Computed values

Compound & Symmetry & Functional & Result \\
\hline
Th$_{2}$FeB$_{10}$ & Pbam & r2SCAN & field gradient Vzz (Th) 11.4 ×10²¹ V/m²; field gradient's asymmetry (Th) 0.30; quadrupole coupling size (Th) 860 MHz; highest NQR line (Th) 254 MHz; field gradient Vzz (Fe) 2.67 ×10²¹ V/m²; field gradient's asymmetry (Fe) 0.53 \\
La$_{5}$Rh$_{2}$In & I4/mcm & r2SCAN & field gradient Vzz (Rh) 3.42 ×10²¹ V/m²; field gradient's asymmetry (Rh) 0.57; field gradient Vzz (In) -5.52 ×10²¹ V/m²; field gradient's asymmetry (In) 0.00; quadrupole coupling size (In) 103 MHz; highest NQR line (In) 17.2 MHz \\
La3NiCu3 & Imm2 & r2SCAN & field gradient Vzz (Ni) -5.45 ×10²¹ V/m²; field gradient's asymmetry (Ni) 0.90; quadrupole coupling size (Ni) 21.3 MHz; highest NQR line (Ni) 12.0 MHz \\
CsBaSb & P6$_{3}$/mmc & r2SCAN+rVV10 & field gradient Vzz (Cs) 9.78 ×10²¹ V/m²; field gradient's asymmetry (Cs) 0.00; quadrupole coupling size (Cs) 0.811 MHz; highest NQR line (Cs) 0.174 MHz; field gradient Vzz (Ba) -5.01 ×10²¹ V/m²; field gradient's asymmetry (Ba) 0.00 \\
Ba$_{3}$CaIr$_{2}$O$_{9}$ & P-3m1 & r2SCAN & field gradient Vzz (Ca) -0.74 ×10²¹ V/m²; field gradient's asymmetry (Ca) 0.00; quadrupole coupling size (Ca) 0.732 MHz; highest NQR line (Ca) 0.157 MHz \\
V3Mn2Al3 & Immm & r2SCAN & field gradient Vzz (Mn) 0.93 ×10²¹ V/m²; field gradient's asymmetry (Mn) 0.63; quadrupole coupling size (Mn) 7.43 MHz; highest NQR line (Mn) 2.09 MHz \\
Sr$_{2}$Ca$_{2}$Ag$_{15}$ & R-3m & r2SCAN & field gradient Vzz (Sr) 2.57 ×10²¹ V/m²; field gradient's asymmetry (Sr) 0.00; quadrupole coupling size (Sr) 19.0 MHz; highest NQR line (Sr) 3.16 MHz; field gradient Vzz (Ca) 3.93 ×10²¹ V/m²; field gradient's asymmetry (Ca) 0.00 \\
BaSrInWO6 & C2/c, no. 15 & r2SCAN+U & field gradient Vzz (Ba) 3.14 ×10²¹ V/m²; field gradient's asymmetry (Ba) 0.94; quadrupole coupling size (Ba) 17.9 MHz; highest NQR line (Ba) 10.2 MHz; field gradient Vzz (Sr) -6.77 ×10²¹ V/m²; field gradient's asymmetry (Sr) 0.54 \\